Computed values

- C28H16N10NiS4 (space group I-4): r2SCAN+rVV10 net magnetization 0.035 T